| Formula | Space group | System | Functional | Remark | Electron affinity [eV] | measured |
|---|---|---|---|---|---|---|
| KGdS2 | R-3m, #166 | (11-20) facet, thickness t = 8.1 Å | DFT-HSE06 | - | 1.91 | - |
| baria (BaO) | P6_3/mmc, #194 | (10-10) facet, thickness t = 3.9 Å | DFT-HSE06 | - | 0.89 | BaO (Fm-3m): electron affinity 1 eV |
| Ga2NAs | R3m, #160 | (11-20) facet, thickness t = 5.4 Å | DFT-r2SCAN | - | 4.52 | - |
| RbNa2SbO4 | I-42m, #121 | (100) facet, thickness t = 5.9 Å | DFT-r2SCAN | - | 2.88 | - |
| RhTeBr | P3m1, #156 | sheet, 1 ML | r2SCAN+D3(BJ) | doubtful | 3.91 | - |
| Mn2SnF6 | P-31m, #162 | (11-20) facet, thickness t = 5.5 Å | DFT-r2SCAN | - | 2.39 | - |
| ordered Si0.5Ge0.25Sn0.25 | P2/m, #10 | (100) facet, H-terminated 20.0 Å slab | DFT-HSE06 | - | 3.78 | - |
| orthorhombic silver aluminium oxide | - | (100) facet, thickness t = 5.3 Å | DFT-HSE06 | - | 3.17 | - |
| SrInAlTe4 | - | (100) film, ca. 12 Å thick, in the ordered crystal's own setting, outermost Te sites occupied by S | optB88-vdW | - | 4.36 | - |
| Li2Cu2TiS4 | I-42m, #121 | (001) facet, thickness t = 16.8 Å | r2SCAN+rVV10 | - | 2.00 | - |
| ordered MoSe1.5Te0.5 | - | sheet | vdW-DF2 | doubtful | 4.38 | - |
| CaSn2S5 | Pmmn, #59 | sheet, 2 ML | rVV10 | - | 5.34 | - |